{"formula": "vanadium monoxide", "sg": "Pm-3m, No. 221", "xc": "r2SCAN", "bulk modulus [GPa]": 244}
{"formula": "MgAgAs", "sg": "Pnma, No. 62", "xc": "r²SCAN+rVV10", "bulk modulus [GPa]": 78}
{"formula": "ScHfCr3As5", "sg": "R3m, No. 160", "xc": "r2SCAN", "bulk modulus [GPa]": 104}
{"formula": "rhombohedral indium sesquioxide", "xc": "r2SCAN", "bulk modulus [GPa]": 176, "measured": "bulk modulus = 215.1 GPa (hexagonal)"}
{"formula": "ordered Hf0.5Zr0.5Pd3", "sg": "R-3m, No. 166", "xc": "r2SCAN", "bulk modulus [GPa]": 191}
{"formula": "K2P7I11", "sg": "P1, No. 1", "xc": "r²SCAN+rVV10", "bulk modulus [GPa]": 8}
{"formula": "Ba5Mn2Cu2Al2As6Te2", "sg": "I-4m2", "xc": "r2SCAN", "bulk modulus [GPa]": 50}
{"formula": "Ba2Ti5O9", "sg": "P4/mmm", "xc": "PBEsol", "bulk modulus [GPa]": 185}